When Rh5Si3 in Pbam (r2SCAN structure, axes c < a < b) is calculated with PBEsol, the average Fermi velocity is 2.83 ×10⁵ m/s.